Calculated properties

## Ir in Fm$\bar{3}$m, foreign Sn atom on the (111) crystal face, unreconstructed, with the B step (close-packed, with a triangular microfacet), on the vicinal (332) surface with terraces 12.5 Å wide, one Sn per 8.1 Å of step, with Sn in place of a top-layer Ir atom at the step's foot
PBEsol results
height above the unrelaxed step edge: -1.81 Å
offset from the unrelaxed step edge towards the lower terrace: 1.04 Å
shortest Sn-Ir distance: 2.64 Å